Formula	Case	Functional	Remark	Result
amorphous In₂O₃	O atom (neighbours In at 2.23 Å (which has 6 O), In at 2.24 Å (6 O), In at 2.25 Å (6 O)), sample 4, generated by quenching, no defect introduced, smeared by 1 eV, energy axis anchored to the peak position measured for ZnO	r2SCAN with a full core hole	not checked against measurements; a learned potential made the glass	peak cross-section of the O K-edge absorption (1st of 4 peaks) 1.14 Mb; peak cross-section of the O K-edge absorption (2nd of 4 peaks) 0.75 Mb; peak cross-section of the O K-edge absorption (3rd of 4 peaks) 0.78 Mb; peak cross-section of the O K-edge absorption (4th of 4 peaks) 0.36 Mb
amorphous In-Ga-Zn oxide (In:Ga:Zn = 5:1:6)	O atom (of a hydroxyl; neighbours Zn at 2.01 Å (which has 4 O), In at 2.17 Å (5 O), Zn at 2.32 Å (5 O); H at 0.990 Å; 0.99 Å from the defect) at interstitial H (charge +1; as a hydroxyl; nearest metals Zn at 2.4 Å, Zn at 2.4 Å, In at 2.5 Å, Zn at 2.8 Å and In at 2.9 Å), 1 eV broadening, energy scale calibrated to ZnO's measured peak	LAK with a full core hole on r2SCAN geometries	not checked against measurements; a learned potential made the glass	peak cross-section of the O K-edge absorption (1st of 3 peaks) 1.06 Mb; peak cross-section of the O K-edge absorption (2nd of 3 peaks) 1.02 Mb; peak cross-section of the O K-edge absorption (3rd of 3 peaks) 0.42 Mb
amorphous InGaZnO₄	O atom (neighbours Ga at 1.93 Å (which has 5 O), In at 2.16 Å (6 O), In at 2.20 Å (6 O)), sample 4, generated by quenching, no defect introduced, smeared by 1 eV, energy axis anchored to the peak position measured for ZnO	r2SCAN with half a core hole	not checked against measurements; a learned potential made the glass	peak cross-section of the O K-edge absorption (1st of 3 peaks) 1.21 Mb; peak cross-section of the O K-edge absorption (2nd of 3 peaks) 0.83 Mb; peak cross-section of the O K-edge absorption (3rd of 3 peaks) 0.77 Mb
In-Ga-Zn oxide (amorphous, 2:1:2 metal atomic ratio)	O atom (neighbours Ga at 1.86 Å (which has 5 O), Ga at 1.91 Å (5 O), In at 2.15 Å (5 O)), sample 1, generated by quenching, no defect introduced, smeared by 1 eV, energy axis anchored to the peak position measured for ZnO	r2SCAN with half a core hole	not checked against measurements; a learned potential made the glass	peak cross-section of the O K-edge absorption (1st of 3 peaks) 1.15 Mb; peak cross-section of the O K-edge absorption (2nd of 3 peaks) 0.98 Mb; peak cross-section of the O K-edge absorption (3rd of 3 peaks) 0.92 Mb
amorphous InGaO_x (In/Ga = 3/1)	O atom (neighbours Ga at 1.90 Å (which has 5 O), In at 2.10 Å (5 O), In at 2.20 Å (6 O), In at 2.32 Å (6 O)), sample 3, generated by quenching, no defect introduced, smeared by 1 eV, energy axis anchored to the peak position measured for ZnO	r2SCAN with a full core hole	not checked against measurements; a learned potential made the glass	peak cross-section of the O K-edge absorption (1st of 2 peaks) 1.11 Mb; peak cross-section of the O K-edge absorption (2nd of 2 peaks) 0.83 Mb
amorphous InZnO_x (In/Zn = 1/1)	mean spectrum of 8 random O atoms, sample 4, generated by quenching, no defect introduced, smeared by 1 eV, energy axis anchored to the peak position measured for ZnO	r2SCAN with half a core hole	not checked against measurements; a learned potential made the glass	peak cross-section of the O K-edge absorption (1st of 2 peaks) 0.91 Mb; peak cross-section of the O K-edge absorption (2nd of 2 peaks) 0.95 Mb
In-Ga-Zn oxide (amorphous, 1:3:2 metal atomic ratio)	O atom (neighbours Ga at 1.84 Å (which has 4 O), Ga at 1.88 Å (5 O), In at 2.15 Å (6 O)), sample 3, generated by quenching, no defect introduced, smeared by 1 eV, energy axis anchored to the peak position measured for ZnO	r2SCAN with half a core hole	not checked against measurements; a learned potential made the glass	peak cross-section of the O K-edge absorption (1st of 2 peaks) 1.05 Mb; peak cross-section of the O K-edge absorption (2nd of 2 peaks) 1.31 Mb
amorphous Ga₂O₃	O atom (neighbours Ga at 1.90 Å (which has 4 O), Ga at 1.93 Å (5 O), Ga at 1.93 Å (4 O)), sample 2, generated by quenching, no defect introduced, smeared by 1 eV, energy axis anchored to the peak position measured for ZnO	r2SCAN with half a core hole	not checked against measurements; a learned potential made the glass	peak cross-section of the O K-edge absorption (1st of 4 peaks) 1.15 Mb; peak cross-section of the O K-edge absorption (2nd of 4 peaks) 1.25 Mb; peak cross-section of the O K-edge absorption (3rd of 4 peaks) 1.02 Mb; peak cross-section of the O K-edge absorption (4th of 4 peaks) 0.42 Mb